Calculated properties

- MnO6Sr2Te [I4/m, #87], (100) surface, t_film = 11.2 Å: HISS (remark: not the ground state) total magnetic moment per atom 0.40 μ_B/atom
- Ag2Al4Ga [R-3m, #166]: GGA-PBEsol lowest ω_opt(Γ) (< 0 if imaginary) 55.34 1/cm
- ScZr2Ni2 [P4/mbm], (100) surface, 14.5 Å film: r²SCAN surface energy γ 1.79 J/m²
- CaP4 [P2_1/c, #14], neutral Vac_P defect (3-fold site), Ca-rich limit, 30-atom supercell: LAK (remark: doubtful: it includes the strain energy of another functional's geometry) defect formation enthalpy ΔHf 1.28 eV
- C4HfNbTaW [Cm, #8]: PET-OMat-S (machine-learned potential) bulk elastic modulus 286 GPa
- Ir3RuSi2 [Pmc2_1, #26], Fe_Ir defect (next to 6 Ir, 2 Ru and 5 Si), 1-in-12 replacement: GGA-PBEsol substitution energy E_sub 0.38 eV
- CuIrPdTi [F-43m, #216], (110) surface, t_film = 6.4 Å: GGA-PBEsol computed Eg 0.00 eV
- Ba3MgAg3 [P-1], neutral Mg vacancy, 28-atom cell: r²SCAN mean radial shift ⟨Δr⟩ of the defect's first neighbours (negative if inward) 0.161 Å, maximum atomic displacement in the host lattice 0.333 Å
- Ga2AlBAs4 [Cm], neutral Al-on-B antisite, 48-atom cell, from the pure elements: DFT-LDA (remark: doubtful: it includes the strain energy of another functional's geometry) defect formation enthalpy ΔHf -2.03 eV
- AgAu5 [P-62m, #189]: SevenNet-0 (machine-learned potential) V/N 18.1 Å^3/atom
- Cs2TlMnCl6 [Fm-3m], (110) surface, 11.2 Å film: HSE total magnetic moment per atom 0.40 μ_B/atom
- CoGa4Ru2Sc [R-3m, #166], (11-20) surface, t_film = 6.4 Å: r²SCAN E_vac − EF 4.41 eV
- La2YNi2B2N3 [I4/mmm], (100) surface, 5.5 Å film: vdW-DF2 (remark: doubtful: it includes the strain energy of another functional's geometry) surface energy γ 1.38 J/m²
- La6RhCo2 [P-31m], (11-20) surface, 13.9 Å film: GGA-PBEsol electronic density of states near the Fermi level (within about 0.2 eV) 1.105 states/eV per atom
- CaCl6Li2Mg [R3, #146], Sb_Mg defect, 1-in-4 replacement: r²SCAN substitution energy E_sub 5.46 eV
- CaMgYZn [P4mm, #99], (110) surface, t_film = 5.0 Å: r²SCAN electronic density of states near the Fermi level (within about 0.2 eV) 0.630 states/eV per atom
- NTi5Zr [Cm, #8]: PET-OMat-S (machine-learned potential) vt (polycrystal) 3.397 km s⁻¹, Debye temperature from elastic constants 444.9 K
- B2CaO6Si [R-3, #148]: DD-RSH-CAM computed largest eigenvalue gap in the neighborhood of the Fermi level 10.20 eV, computed HOMO-LUMO energy gap ΔEHL 10.20 eV
- Ge3La2Zn6 [P-62m, #189], (10-10) surface, t_film = 19.7 Å: GGA-PBEsol surface energy γ 1.16 J/m²
- LaNiAs2 [P4/nmm], (100) surface, 9.9 Å film: r²SCAN average nearest-neighbor distance 2.596 Å, film thickness (nucleus to nucleus) 8.277 Å, minimum interatomic distance 2.237 Å
- LaLi3Nb4O12 [Im-3, #204], Zn_Li defect, 1-in-6 replacement: PBEsol+DMFT largest long-lived d-shell local moment in the paramagnetic state 0.131 μB, maximum equal-time d-shell moment 1.431 μB
- InSc6Zn [P4/mmm, #123], neutral Vac_In defect, calculated in a cell of 32 atoms: r2SCAN+SOC electronic density of states near the Fermi level (within about 0.4 eV) 1.405 states/eV per atom
- Co3Ga4NiPt4 [P-1, #2]: GGA-PBEsol total magnetic moment per atom 0.28 μ_B/atom
- CoC4N2H4Cl2 [Cmmm, #65], two-dimensional crystal, 3L: r²SCAN total magnetic moment per atom 0.23 μ_B/atom
- AuCu4Sn [F-43m, #216], In_Sn defect, 1-in-4 replacement: r2SCAN+SOC electronic density of states near the Fermi level (within about 0.4 eV) 0.355 states/eV per atom
- FeO6RuSr [P312, #149], (11-20) surface, t_film = 10.1 Å: PET-OMat-S (machine-learned potential) surface energy γ 0.42 J/m²
- C3Mg2 [C2/m, #12], Ge_C defect (5-fold site), 1-in-24 replacement: DD-RSH-CAM computed largest eigenvalue gap in the neighborhood of the Fermi level 2.131 eV, computed HOMO-LUMO energy gap ΔEHL 2.131 eV
- MgAg6Al [P4/mmm], Hg substituting for Al, 1 in 4: GGA-PBEsol electronic density of states near the Fermi level (within about 0.4 eV) 0.285 states/eV per atom
- Bi5La6Sb [C2/m, #12]: GGA-PBEsol mean Bi–neighbor distance (6 nearest neighbors) 3.274 Å
- In3RhSn2Sr3 [P-62m, #189], (10-10) surface, t_film = 13.3 Å: r²SCAN E_vac − EF 3.08 eV
- MoCo2Al [P4/mmm], neutral Al vacancy, 32-atom cell, from the pure elements: HSE (remark: doubtful: it includes the strain energy of another functional's geometry) defect formation enthalpy ΔHf 4.21 eV
- MoO3 [Pnna, #52]: GGA-PBEsol a-axis lattice constant 5.570 Å, lattice constant b 7.223 Å, lattice parameter c 5.463 Å